{"formula": "Na₅AlSi₂O₈", "sg": "C2", "xc": "HSE06", "theoretical band gap [eV]": 5.21}
{"formula": "Zr₆AuPb", "sg": "Pm-3", "xc": "r2SCAN", "theoretical band gap [eV]": 0.00}
{"formula": "Lu2HfO5", "sg": "Cmcm", "xc": "HSE06", "theoretical band gap [eV]": 5.74}
{"formula": "Eu2ZrNb2O10", "sg": "C2/c", "xc": "r2SCAN", "theoretical band gap [eV]": 0.33}
{"formula": "NaClO₄·H₂O", "sg": "C2/c", "xc": "evGW0", "theoretical band gap [eV]": 10.43}
{"formula": "chalcopyrite ZnGeSb2", "sg": "I-42d", "xc": "HSE06", "theoretical band gap [eV]": 0.51}
{"formula": "InAsF₆", "sg": "R-3m", "xc": "HSE06", "theoretical band gap [eV]": 5.25}
{"formula": "AgFePdF₆", "sg": "R3", "xc": "r²SCAN+U", "theoretical band gap [eV]": 2.16}